Simulation summary

Compound, Symmetry, System, Theory, Result
PdCuTe2Se2, P2, 4 + 4 superlattice, DFT (PBEsol), DOS near E_F (about ±0.4 eV) 0.466 states/eV per atom
3R-CuCNS, -, -, HSE06 hybrid DFT, ΔE_f 0.11 eV per atom